[r²SCAN+rVV10] trigonal AcLi₂CsSb₂ (#164): nearest-neighbour Li–Sb distance = 2.80 Å, nearest-neighbour Ac–Sb distance = 3.43 Å, nearest-neighbour Cs–Li distance = 3.88 Å
[r²SCAN + spin-orbit coupling] tetragonal AlInZnS₄ (#82): split-off energy Δso = 0.064 eV, SOC-induced valence-band spin splitting = 0.00 meV, energy separation of the spin-split conduction bands = 0.00 meV